* Ba$_{3}$SiS$_{5}$ (No. 62): r²SCAN+rVV10 incompressibility 46 GPa
* (0 1 3) TiW$_{3}$ surface (No. 71): DFT (r2SCAN) E$_{surf}$ 3.5 J m⁻²
* La$_{3}$In$_{2}$Ga$_{3}$O$_{12}$ (No. 230): r²SCANh enthalpy of formation -2.7 eV/atom
* PaIr$_{3}$ (No. 221): r²SCAN+rVV10 shear elastic modulus 144 GPa, elastic modulus (E) 370 GPa
* CuMgInTe3 (C2221), (310) surface: r²SCAN+rVV10 E$_{surf}$ 0.5 J m⁻²
* FeCo$_{4}$Al (No. 12): DFT (r2SCAN) mean E$_{vac}$ for a set of vacancies 1.64 eV
* YMoN$_{2}$ (No. 2): DFT (r2SCAN) crystallographic density D$_{x}$ 7.38 g/cm3, energy relative to competing phases 139 meV per atom, cohesive energy 6.01 eV/atom
* Cd$_{8}$Zn$_{3}$OsTe$_{12}$ (No. 1): DFT (r2SCAN) calculated E$_{gap}$ 0.3 eV